Formula, Symmetry, System, Functional, Result
CaLaAlSn, Amm2, -, DFT-LDA, mean density of states in a window of roughly ±0.2 eV centred on EF 0.579 states/eV per atom; mean carrier speed at the Fermi energy 3.052 10⁵ m/s
Na2VS2F, "C2/m, #12", -, DFT (PBEsol), incompressibility 54 GPa
Ta4V5, "I4/mmm, #139", -, DFT (PBEsol), theoretical band gap Eg 0.0 eV
Ir4Hg3Si, I4/mmm, -, vdW-DF-cx, formation energy from the elements 0.1 eV/atom
Hf3TiC2Se2, P-3m1, on the lattice of Hf3TiC2S2, DFT (PBEsol), mean density of states in a window of roughly ±0.4 eV centred on EF 0.192 states/eV per atom
IrCuZn6, Pmm2, -, MACE-MPA-0 (machine-learned potential), incompressibility 108 GPa
Nb2MoO8, "Cmm2, #35", constrained to the V2MoO8 lattice, v2-sregTM, directionally averaged hole effective mass (harmonic mean) 2.197 m₀; 50th-percentile optical transition energy 6.231 eV
HfSnPt2S8, "C2/m, #12", constrained to the HfSnPt2Se8 lattice, r2SCAN+rVV10, "average nearest-neighbor distance 2.510 Å; ⟨dNN⟩ (S site, 3-fold coordination) 2.521 Å"